## trigonal Cd2Zn2STe3 (#156)
PET-OMAD-S (machine-learned potential) results
elastic constant C44: 15.94 GPa
Poisson's ratio (Hill average): 0.341
longitudinal speed of sound in a polycrystal: 3.493 km/s
transverse speed of sound in a polycrystal: 1.715 km/s
elastic Debye temperature: 187.2 K

## tetragonal Rb2NbSeCl5 (#107)
PET-MAD-S 1.6 (machine-learned potential) results
elastic constant C44: 10.09 GPa
Poisson's ratio (Hill average): 0.278
longitudinal speed of sound in a polycrystal: 2.766 km/s
transverse speed of sound in a polycrystal: 1.533 km/s
elastic Debye temperature: 165.2 K

## Mg4LaZn (P4/mmm)
MACE-MPA-0 (machine-learned potential) results
elastic constant C44: 32.21 GPa
Poisson's ratio (Hill average): 0.301
longitudinal speed of sound in a polycrystal: 4.196 km/s
transverse speed of sound in a polycrystal: 2.240 km/s
elastic Debye temperature: 257.8 K

## Zr2MoCu (P4/mmm)
MACE-MPA-0 (machine-learned potential) results
elastic constant C44: 36.92 GPa
Poisson's ratio (Hill average): 0.333
longitudinal speed of sound in a polycrystal: 4.760 km/s
transverse speed of sound in a polycrystal: 2.381 km/s
elastic Debye temperature: 302.4 K

## tetragonal Ta2NbGa2 (#127)
PET-OMAD-S (machine-learned potential) results
elastic constant C44: 125.3 GPa
Poisson's ratio (Hill average): 0.261
longitudinal speed of sound in a polycrystal: 5.083 km/s
transverse speed of sound in a polycrystal: 2.890 km/s
elastic Debye temperature: 377.5 K

## tetragonal Fe5S4 (#87)
PET-OMat-S (machine-learned potential) results
elastic constant C44: 51.67 GPa
Poisson's ratio (Hill average): -0.293
longitudinal speed of sound in a polycrystal: 3.535 km/s
transverse speed of sound in a polycrystal: 2.769 km/s
elastic Debye temperature: 372.3 K

## rhombohedral Be3Zn2S5 (#160)
PET-OMat-S (machine-learned potential) results
elastic constant C44: 41.05 GPa
Poisson's ratio (Hill average): 0.257
longitudinal speed of sound in a polycrystal: 6.733 km/s
transverse speed of sound in a polycrystal: 3.850 km/s
elastic Debye temperature: 497.9 K

## hexagonal YRuGa (#189)
PET-OMat-S (machine-learned potential) results
elastic constant C44: 56.72 GPa
Poisson's ratio (Hill average): 0.334
longitudinal speed of sound in a polycrystal: 4.694 km/s
transverse speed of sound in a polycrystal: 2.346 km/s
elastic Debye temperature: 294.8 K